DFT results

[GGA-PBEsol] MnFe2Ni (space group P4mm): magnetization M = 1.89 μB/atom
[GGA-PBE] double perovskite LiLa2RuO6, (0 1 0) slab, t_film = 8.7 Å (remark: not the ground state): magnetization M = 0.30 μB/atom
[rev-vdW-DF2] radium, (110) slab, ~11 Å thick, outermost Ra replaced by Mo: magnetization M = 3.32 μB/atom
[DFT-LDA] manganese phosphorus trisulfide (space group C2/m), nanosheet, 2 layers thick (remark: not the ground state): magnetization M = 0.95 μB/atom
[PBE+U] FeVO4 (space group Cmcm) (remark: not the ground state): magnetization M = 0.83 μB/atom
[DFT-LDA] Co, (111) film, about 8 Å thick, with Ni for the outermost Co: magnetization M = 1.17 μB/atom
[GGA-PBE] Mn2SbPSe6, nanosheet: magnetization M = 0.80 μB/atom
[GGA-PBE] Mn3Co3AsSbP (space group P-6): magnetization M = 1.06 μB/atom
[GGA-PBE] LiCrPBr (space group P3m1), (11-20) slab, t_film = 3.5 Å: magnetization M = 0.75 μB/atom
[optB88-vdW] Cs2CoNiCl6 (space group P-3m1): magnetization M = 0.50 μB/atom
[GGA-PBE] LuCoMnSi2 (space group I-4m2), (1 0 0) slab, t_film = 7.7 Å: magnetization M = 0.54 μB/atom
[GGA-PBE] BaCu2B2O6 (space group I4/mcm) (remark: not the ground state): magnetization M = 0.18 μB/atom
[GGA-PBE] Ti2TaNbO8 (space group Immm): magnetization M = 0.12 μB/atom
[GGA-PBEsol] iron, (0001) slab, ~10 Å thick, outermost Fe replaced by Co (remark: doubtful): magnetization M = 0.70 μB/atom
[GGA-PBE] RuCoCuAl3 (space group Amm2): magnetization M = 0.07 μB/atom
[rev-vdW-DF2] CoCrS2Br2 (space group Pmm2), nanosheet, 2 layers thick: magnetization M = 0.50 μB/atom